At the HSE06//r2SCAN+rVV10 level, the removal of one surface atom as H2O(g) on initially bare amorphous HfO2, after adsorbing 2.5 HCl per nm² (1.20 nm² cell) (remark: not checked against measurements; a rebuilt layer, which a real surface needn't reach; an upper bound; one patch of a glass that a learned potential made) shows a removal energy (at the easiest site found, with any ligands taken from the surface) of 1.17 eV.
At the HSE06//r2SCAN+rVV10 level, the removal of one surface atom as SiF2(g) on Si(111)-H surface (one H on each top Si atom) at an adsorbed HF coverage of 3.5 per nm² (1.15 nm² surface cell) (remark: not checked against measurements; a rebuilt layer, which a real surface needn't reach; an upper bound) shows a removal energy (at the easiest site found, with any ligands taken from the surface) of 2.07 eV.
At the r2SCAN+rVV10 level, the removal of one surface atom as GaBr3(g) on GaN(0001) with a mixed termination of 75% Ga–OH and 25% Ga–H2O, after Br replaces 5.7 × 10¹⁴ OH per cm² (1.05 nm² surface cell) (remark: not checked against measurements; a rebuilt layer, which a real surface needn't reach; an upper bound; the polar slab has an unscreened field; the starting surface has a lower form) shows a removal energy (at the easiest site found, with any ligands taken from the surface) of 4.26 eV.
According to rev-vdW-DF2//r2SCAN+rVV10, the removal of one surface atom as AlF(g) on F-covered Al(100) at a coverage of 18.9 F atoms/nm², starting from the clean surface (1.27 nm² surface cell) (remark: not checked against measurements; a rebuilt layer, which a real surface needn't reach; an upper bound) has a removal energy (at the easiest site found, with any ligands taken from the surface) of 1.72 eV.
According to r2SCAN+rVV10, the removal of one surface atom as CuCl2(g) on Cl-covered Cu(100) at a coverage of 7.9 Cl atoms/nm², starting from the clean surface (1.01 nm² surface cell) (remark: not checked against measurements; an upper bound) has a removal energy (at the easiest site found, with any ligands taken from the surface) of 4.66 eV.
According to r2SCAN+rVV10, the removal of one surface atom as SiCl(g) on Cl-terminated Si0.5Ge0.5(100)-(2×1) surface with one Cl per dimer atom (1.23 nm² surface cell) (remark: not checked against measurements; an upper bound; one random arrangement of the alloy) has a removal energy (at the easiest site found, with any ligands taken from the surface) of 5.52 eV.
At the rev-vdW-DF2//r2SCAN+rVV10 level, the removal of one surface atom as ZnCl2(g) on Cl-substituted, initially bare wurtzite ZnO(10-10) (3.0 O nm⁻² removed, 2 Cl added per O removed) (1.34 nm² surface cell) (remark: not checked against measurements; a rebuilt layer, which a real surface needn't reach; an upper bound) shows a removal energy (at the easiest site found, with any ligands taken from the surface) of 2.29 eV.
According to HSE06//r2SCAN+rVV10, the removal of one surface atom as GaBr3(g) on rearranged form of bare β-Ga2O3(010), after replacing 5.1 O per nm² by 2 Br each (1.37 nm² cell) (remark: not checked against measurements; a rebuilt layer, which a real surface needn't reach; an upper bound) has a removal energy (at the easiest site found, with any ligands taken from the surface) of 0.05 eV.
At the RPBE//r2SCAN+rVV10 level, the removal of one surface atom as H2O(g) on initially bare anatase TiO2(101), after adsorbing 1.7 HCl per nm² (1.16 nm² cell) (remark: not checked against measurements; an upper bound) shows a removal energy (at the easiest site found, with any ligands taken from the surface) of 1.06 eV.
According to rev-vdW-DF2//r2SCAN+rVV10, the removal of one surface atom as AlCl3(g) on initially clean AlN(10-10) with 9.7 adsorbed HCl molecules per nm² (0.93 nm² surface cell) (remark: not checked against measurements; a rebuilt layer, which a real surface needn't reach; an upper bound) has a removal energy (at the easiest site found, with any ligands taken from the surface) of 1.04 eV.
According to rev-vdW-DF2//r2SCAN+rVV10, the removal of one surface atom as Ru(g) on initially bare Ru(0001), after adsorbing 1.3 O per nm² (0.76 nm² cell) (remark: not checked against measurements; an upper bound) has a removal energy (at the easiest site found, with any ligands taken from the surface) of 8.81 eV.
At the HSE06//r2SCAN+rVV10 level, the removal of one surface atom as SiF4(g) on rearranged configuration of F-bearing a-SiO2 after HF adsorption at 0.7 molecules/nm² (1.45 nm² surface cell) (remark: not checked against measurements; a rebuilt layer, which a real surface needn't reach; an upper bound; one patch of a glass that a learned potential made) shows a removal energy (at the easiest site found, with any ligands taken from the surface) of 6.06 eV.
According to RPBE//r2SCAN+rVV10, the removal of one surface atom as Co(g) on initially bare CoSi2(111), ending in a Si-Co-Si trilayer, after adsorbing 3.6 H per nm² (1.10 nm² surface cell) (remark: not checked against measurements; an upper bound) has a removal energy (at the easiest site found, with any ligands taken from the surface) of 6.00 eV.
At the r2SCAN+rVV10 level, the removal of one surface atom as ZnF2(g) on originally adsorbate-free amorphous InGaZnO4 following an uptake of 6.0 HF per nm² (1.16 nm² surface cell) (remark: not checked against measurements; a rebuilt layer, which a real surface needn't reach; an upper bound; one patch of a glass that a learned potential made) shows a removal energy (at the easiest site found, with any ligands taken from the surface) of 4.33 eV.
At the r2SCAN+rVV10 level, the removal of one surface atom as IrBr2(g) on Br-covered Ir(111) at a coverage of 15.7 Br atoms/nm², starting from the clean surface (0.76 nm² surface cell) (remark: not checked against measurements; a rebuilt layer, which a real surface needn't reach; an upper bound) shows a removal energy (at the easiest site found, with any ligands taken from the surface) of 3.69 eV.
According to RPBE//r2SCAN+rVV10, the removal of one surface atom as ZrF4(g) on m-ZrO2(-111), initially bare, θ(HF) = 5.3 nm⁻² (1.33 nm² surface cell) (remark: not checked against measurements; a rebuilt layer, which a real surface needn't reach; an upper bound) has a removal energy (at the easiest site found, with any ligands taken from the surface) of 3.08 eV.
According to r2SCAN+rVV10, the removal of one surface atom as GeCl2(g) on initially clean Ge(100)-p(2×2) with buckled dimers after adsorption of 6.3 HCl molecules per nm² (1.28 nm² surface cell) (remark: not checked against measurements; a rebuilt layer, which a real surface needn't reach; an upper bound) has a removal energy (at the easiest site found, with any ligands taken from the surface) of 1.05 eV.
According to rev-vdW-DF2//r2SCAN+rVV10, the removal of one surface atom as SiF4(g) on β-Si3N4(10-10) after exchange of 3.0 N/nm² for F at a F:N ratio of 3:1, starting from the bare surface (1.32 nm² surface cell) (remark: not checked against measurements; a rebuilt layer, which a real surface needn't reach; an upper bound) has a removal energy (at the easiest site found, with any ligands taken from the surface) of 5.86 eV.
According to HSE06//r2SCAN+rVV10, the removal of one surface atom as H2O(g) on rearranged form of amorphous Al2O3 with F, after adsorbing 7.2 HF per nm² (1.11 nm² cell) (remark: not checked against measurements; a rebuilt layer, which a real surface needn't reach; an upper bound; one patch of a glass that a learned potential made) has a removal energy (at the easiest site found, with any ligands taken from the surface) of 1.00 eV.
According to RPBE//r2SCAN+rVV10, the removal of one surface atom as NH3(g) on initially unpassivated TiN(100) with hydrogen adsorbed to an areal density of 22.4 atoms/nm² (0.71 nm² surface cell) (remark: not checked against measurements; a rebuilt layer, which a real surface needn't reach; an upper bound) has a removal energy (at the easiest site found, with any ligands taken from the surface) of 0.54 eV.